First-principles data

Task: estimate the ωB97M-V//r2SCAN+rVV10 with a CCSD(T) cluster correction result for the etch step (*O)SiF3 + Cl2(g) → *OCl + SiClF3(g) (Cl2 breaking the last Si-O back bond; once the site has reacted with 1 HF) on α-quartz SiO2(0001) carrying 9.7 F per nm² (periodic surface cell, 1.44 nm² in area) (remark: r2SCAN+rVV10 missed its lab check on barriers; a lower path may exist).
Answer: barrier height measured from the adsorbed state 3.28 eV, ΔETS (relative to the separated reactants) 3.05 eV, backward barrier from the adsorbed product state 1.69 eV and overall activation energy with desorption included, taken as the largest climb from any state to a later one 3.28 eV